DFT results

Calculations on the (0001) surface of CsKNaSb in P-3m1 with DFT (r2SCAN) yield a surface energy of 0.07 J/m².
With r²SCAN+rVV10, we obtain for a tetragonal Ba₂Zn₂Be₂Mn₂As₂Te₅(101) slab in I4̄m2 (remark: may be polar) a surface energy of 0.76 J/m².
Calculations on a trigonal Pt₇Al₃O₆(101̄3) slab in P3̄m1 with DFT (r2SCAN) yield a surface energy of 1.60 J/m².
With DFT (r2SCAN), we obtain for a hexagonal Li₅NiN₂(101̄0) slab in P6/mmm a surface energy of 0.52 J/m².